[ωB97M-V//ωB97X-D3(BJ)] gaseous MoCl5(OH), name: pentachloro(hydroxo)molybdenum: Cl 3p character of the orbital vacated on vertical ionization = 97 %, r.m.s. radius of the orbital that loses an electron on vertical ionisation = 1.9 angstrom
[transition-state theory on HSE06-D3(BJ)//r2SCAN+rVV10] wz-CoO(0001) with 5.7 bridging OH nm⁻², as a model of the native oxide on cobalt, reaction [C2H3O2]* + Ru(EtCp)2 → EtCp* + [C2H3O2]Ru(EtCp)* (Ru(EtCp)2 = bis(ethylcyclopentadienyl)ruthenium) at a full inhibitor layer of acetic acid (bound by AcOH + OH* → C2H3O2* + H2O; 5.7 per nm²), 1.40 nm² cell, gas at 10 Pa (remark: not checked against measurements; from a constrained structure, not a true saddle; with estimated vibrations): log10 of the rate constant from the adsorbed state in s⁻¹ at 250 °C = -35.7
[DFT-HSE06] cubic aluminum antimonide, Cr_i defect (remark: a lower state may be missing; the guest may have taken a host atom's site; this method missed its lab check): minimum stable charge state = -1 e
[r2SCAN with semicore states] amorphous multicomponent oxide with In, Ga and Zn cations in a mole ratio of 1:2:1, In atom (bonded to 5 O at 2.06 to 2.25 Å), defect-free, quenched sample 3 (remark: such values missed their lab check, which had only other elements; a learned potential made the glass): QCC C_Q for In-115 = -316 MHz
[DFT-PBEsol] molybdenum (Im-3m, No. 229), kink in a ledge lying along [1-11] on the (110) surface plane, unreconstructed, from the vicinal (17 14 -5) surface with kinks 11.7 Å apart and terraces 9.1 Å wide (remark: not checked against measurements; depends on the convention for the step's length, here its perpendicular projection): kink formation energy (of one of its two sorts of kink) = 220 meV
[DD-RSH-CAM] cubic diamond (carbon), Mn_i defect (remark: a lower state may be missing; less sure for a partly filled d or f shell; this method missed its lab check): (+/0) level relative to the valence band maximum = 2.07 eV, (+/0) level's depth below the conduction band minimum = 3.49 eV, (0/−) level relative to the valence band maximum = 3.47 eV, (0/−) level's depth below the conduction band minimum = 2.08 eV
[r2SCAN+rVV10] wurtzite-type ZnO, (0001) film at -1% biaxial strain, single domain (remark: not checked against measurements): e33 = 1.21 C/m2, e31 = -0.75 C/m2, e15 = -0.57 C/m2, thin-film piezoelectric stress constant e31,f (clamped) = -1.36 C/m2
[r2SCAN on HSE06 geometries] InGaZnO4 (P2/m), interstitial N, Ga and Zn ordered in rows, charge +1, spin 1, about Cs symmetry, nucleus: Ga with 5 O at 1.87 to 2.11 Å, 2.59 Å from the atom with the most spin (remark: this charge is never the stable one): ⁶⁹Ga quadrupole coupling constant = 12.5 MHz, net unpaired spin inside the atomic Voronoi polyhedron = 0.008 electrons
[HSE06 on r2SCAN geometries] amorphous Ga2O3, O atom (bonded to 3 Ga; 2.80 Å from the defect) at interstitial H (charge +1; as a hydroxyl; nearest metals Ga at 2.5 Å, Ga at 2.7 Å, Ga at 2.8 Å, Ga at 2.8 Å and Ga at 2.8 Å) (remark: such values missed their lab check; a learned potential made the glass): ¹⁷O NMR quadrupolar coupling parameter C_Q = 5.80 MHz
[DFT-r2SCAN] Pca2₁ Hf0.5Zr0.5O2 with 3.12% Mg on cation sites, compensated by vacancies on 1.56% of O sites, clamped to the polar phase's (111) plane at +1% biaxial strain, in its own lowest orientation, one quasi-random Zr16Hf15MgO63 cell (remark: not checked against measurements): theoretical bandgap energy (counting any defect levels) = 4.16 eV
[B2GP-PLYP-D3(BJ)//ωB97X-D3(BJ)] the gas-phase dissociative ionization e⁻ + CH2(SiCl3)2 → SiCl3CH2⁺ (rearranged) + SiCl3 + 2 e⁻, parent molecule: bis(trichlorosilyl)methane (remark: not checked against measurements): thermodynamic energy threshold E_thr at 0 K = 12.57 eV
[ωB97M-V/SMD//B3LYP-D4] hydrolysis in liquid water of the Si–C linkage of a SiF3-CH3 cluster representing a low-dielectric-constant organosilicate, 1 further explicit water, in pure water, associative path (remark: this method missed its lab check): ΔG of the reactant complex vs. separated reactants (25 °C) = 20.6 kJ mol⁻¹, Gibbs energy of the first transition state relative to the separated reactants (2 Si-O bonds form, 25 °C) = 64.2 kJ/mol, Gibbs free energy of the intermediate (adduct) relative to the separated reactants at 25 °C = 61.5 kJ mol⁻¹, free energy of the second transition state (Si–C bond breaking and hydrogen transfer) relative to the isolated reactants at 25 °C = 180.9 kJ mol⁻¹, Gibbs free energy change from the separated reactants to the product complex at 25 °C = -62.5 kJ mol⁻¹
[harmonic transition-state theory on r2SCAN+rVV10//rev-vdW-DF2] Ru(CH3C(CH2)C(CH2)CH2)(CO)3(ad) → Ru(CO)3(ad) + CH3C(CH2)C(CH2)CH2(ad) on RuAl(100) (Al-terminated) (remark: the same calculation in rev-vdW-DF2 missed its lab check on barriers): 200 °C forward rate constant, log10(k/s⁻¹) = 12.8, 300 °C forward rate constant, log10(k/s⁻¹) = 12.8, 400 °C forward rate constant, log10(k/s⁻¹) = 12.8, log10 of the backward rate constant in site⁻¹ s⁻¹ at 300 °C and unit coverages = 1.4
[CCSD(T)//ωB97X-D3(BJ)] H atom elimination from CH3Br upon gas-phase electron capture to leave the CH2Br⁻ anion (remark: not checked against measurements): thermodynamic energy threshold E_thr at 0 K = 3.36 eV
[r2SCAN-D4//ωB97X-D3(BJ)] gas-phase reaction e + CF3SO3H → OH⁺ + CF3SO2 + 2e, parent molecule: trifluoromethanesulfonic acid (remark: not checked against measurements): thermodynamic energy threshold E_thr at 0 K = 16.50 eV
[PBEsol on rescaled r2SCAN geometries] NiSi (Pnma), free-standing 1.28 nm thick (100) film, 20 atomic layers, both faces Si-terminated and cut 0.87 Å above the next Ni layer, 300 K, current along [010] (remark: not checked against measurements): ballistic conductance per unit width G/W = 8.75 G₀/nm, G_ballistic/A = 0.531 ×10¹⁵ S/m², per-area ballistic conductance ratio (G/A)/(G/A)_bulk = 0.920, electrical conductivity normalized to the bulk value for the same constant relaxation time = 0.587
[harmonic transition-state theory on optB88-vdW//rev-vdW-DF2] elementary step cyclo[CH2CH2CH2CH2CH2CH]* → cyclo[CH2CH2CH2CH2CHCH]* + H* over Si-terminated MoSi2(112) (tetragonal phase) (remark: the same calculation in rev-vdW-DF2 missed its lab check on barriers): 200 °C forward rate constant, log10(k/s⁻¹) = -4.2, 300 °C forward rate constant, log10(k/s⁻¹) = -1.1, 400 °C forward rate constant, log10(k/s⁻¹) = 1.1, log10 of the backward rate constant in site⁻¹ s⁻¹ at 300 °C and unit coverages = 1.4
[DFT-r2SCAN] zincblende AlN with 8.33% of the cations replaced by Ca and 8.33% of the anions by O, stress-free, one quasi-random Al44Ca4N44O4 cell (remark: not checked against measurements): ΔE relative to wurtzite = 47.1 meV per formula unit
[HSE06 on r2SCAN geometries] amorphous In-Ga-Zn oxide (In:Ga:Zn = 5:1:3), In atom (bonded to 5 O at 2.11 to 2.22 Å), defect-free, quenched sample 1 (remark: such values missed their lab check, which had only other elements; a learned potential made the glass): QCC C_Q for In-115 = 189 MHz
[transition-state theory on PBEsol with r2SCAN+rVV10's prefactor] single Ir adatom at an A-type step on Ir(111) with 50% W in the edge row, at every other site (remark: the same calculation in r2SCAN+rVV10 missed its lab check on barriers; the added element's arrangement is assumed; the prefactor is assumed, and may be tenfold off): single-path rate of adatom descent at the step via atomic exchange at 25 °C = 220 s⁻¹, single-path rate of adatom descent at the step via atomic exchange at 100 °C = 23000 s⁻¹, single-path rate of adatom descent at the step via atomic exchange at 250 °C = 4.6e+06 s⁻¹, single-path rate of adatom descent at the step via atomic exchange at 400 °C = 8.8e+07 s⁻¹
[r2SCAN+rVV10] free-standing (010) slab of polar orthorhombic (Pca21) HfO2 with 6 cation layers, polar axis c, bare (remark: not checked against measurements): mean nearest-neighbor cation–anion distance in cation layer 1 from the surface (two-face average) = 2.075 angstrom, mean nearest-neighbor cation–anion distance in cation layer 2 from the surface (two-face average) = 2.127 angstrom, mean nearest-neighbor cation–anion distance in cation layer 3 from the surface (two-face average) = 2.135 angstrom
[PBEsol ΔSCF on r2SCAN geometries] low quartz (silica), N_i defect, charge -1, atom: N with 1 O at 1.46 Å and 2 Si at 1.70 Å, part of the defect (remark: such values missed their lab check): N 1s core-level binding energy shift relative to substitutional N on the O site in charge state -1 = 3.40 eV
[ωB97X-D3(BJ)] gaseous TaPhF4, name: tetrafluoro(phenyl)tantalum: largest F–Ta–F bond angle = 179 °
[a collision-limit estimate on PBE0-D3(BJ)] gas-phase reaction ZnH(NMe2) → ZnH + NMe2 (remark: not checked against measurements): log10 of an upper bound on the high-pressure rate constant in s⁻¹ at 200 °C = -12.1, log10 of an upper bound on the high-pressure rate constant in s⁻¹ at 300 °C = -6.9, log10 of an upper bound on the high-pressure rate constant in s⁻¹ at 400 °C = -3.2